Calculated properties

1. AlSiTe3 (P-31m): rVV10 lowest q = 0 optical phonon frequency ν_opt (minus sign if imaginary) 58.90 cm⁻¹
2. orthorhombic Ge2AlTaO6 (Pmm2, #25): PBEsol lowest q = 0 optical phonon frequency ν_opt (minus sign if imaginary) -228.6 cm⁻¹, average ε_∞ 6.079, n_avg (long-wavelength limit, mean over directions) 2.466
3. monoclinic Ni3Sn4 (C2/m, #12), at 15 GPa: PET-OMat-S (machine-learned potential) lowest q = 0 optical phonon frequency ν_opt (minus sign if imaginary) 105.7 cm⁻¹
4. tetragonal TiGeO4 (I-4m2, #119), -3.6% biaxial strain in the (110) plane: HISS lowest q = 0 optical phonon frequency ν_opt (minus sign if imaginary) 190.4 cm⁻¹
5. hexagonal Ta2CdC (P63/mmc, #194): HSE06 lowest q = 0 optical phonon frequency ν_opt (minus sign if imaginary) 47.44 cm⁻¹
6. monoclinic ordered Sn0.25Si0.75 (Cm, #8), +3% biaxial strain in the (001) plane: r²SCAN lowest q = 0 optical phonon frequency ν_opt (minus sign if imaginary) 66.97 cm⁻¹
7. monoclinic AgBO2 (C2/m, #12): rev-vdW-DF2 lowest q = 0 optical phonon frequency ν_opt (minus sign if imaginary) 91.38 cm⁻¹
8. cubic HfCo2In (Fm-3m, #225): HSE06 (remark: doubtful) lowest q = 0 optical phonon frequency ν_opt (minus sign if imaginary) 153.1 cm⁻¹
9. LaZn2Ge2 (C2/m): PBEsol lowest q = 0 optical phonon frequency ν_opt (minus sign if imaginary) 46.99 cm⁻¹, electron-phonon interaction constant lambda 0.674, 300 K electron mean free path 5.111 nm
10. tetragonal ordered Zn0.5Cd0.5O (P4/mmm, #123), +3.6% uniaxial strain along [001], other dimensions held: PBEsol lowest q = 0 optical phonon frequency ν_opt (minus sign if imaginary) -168.6 cm⁻¹
11. trigonal CsMgRhCl6 (P312, #149): BEEF-vdW lowest q = 0 optical phonon frequency ν_opt (minus sign if imaginary) 41.99 cm⁻¹
12. orthorhombic ordered Ba0.5Sr0.5Ni2 (Immm, #71): PET-OMat-S (machine-learned potential) lowest q = 0 optical phonon frequency ν_opt (minus sign if imaginary) 82.65 cm⁻¹